{"formula": "ordered Sn0.25Ge0.75", "sg": "No. 160", "case": "uniaxial strain ε = -1% along [11-20]", "xc": "GFN1-xTB (tight binding)", "atomic volume [A^3/atom]": 26.1}
{"formula": "rock-salt zirconium mononitride", "sg": "No. 225", "xc": "revPBE", "average DOS within approximately ±0.2 eV of the Fermi level [states/eV per atom]": 0.343, "average Fermi velocity [10⁵ m/s]": 9.964}
{"formula": "rock-salt scandium mononitride", "xc": "PBE+rVV10L", "ν_VRH": 0.190, "polycrystalline P-wave velocity [km/s]": 9.872, "aggregate shear-wave velocity VS [km/s]": 6.108, "elastic-constant Debye temperature TD [K]": 890.1, "experimental value": "Debye temperature = 721 K"}
{"formula": "CdZnSe2", "sg": "Cm", "case": "-2.4% biaxial strain in the (001) plane, other dimensions held", "xc": "Stillinger-Weber (force field)", "strain energy Es [meV atom⁻¹]": 13.52, "mean in-plane stress σ∥ (positive = tensile) [GPa]": -3.695}